At the HSE06-D3//r2SCAN+rVV10 level, NMe3 adsorbed on amorphous SiO2 with 4.1 Si-CH3 per nm² (coverage 0.69 per nm², intact) (remark: not checked against measurements; one small patch, and a learned potential made the glass) shows an adsorption energy (negative if bound) of -0.56 eV. At the rev-vdW-DF2//r2SCAN+rVV10 level, BF3 adsorbed on H-terminated Si(100)-(2×1) with one H per dimer atom (non-dissociative adsorption, θ = 0.85 nm⁻²) (remark: not checked against measurements) shows an adsorption energy (negative if bound) of -0.17 eV.